DFT results

With r2SCAN, we obtain for NbW2 (Fmmm, orthorhombic) an ε2^inter(0.5 eV) of 47, an ε2^inter(0.75 eV) of 51, an ε2^inter(1 eV) of 35, an ε2^inter(1.25 eV) of 32, an ε2^inter(1.5 eV) of 30 and an ε2^inter(2 eV) of 23.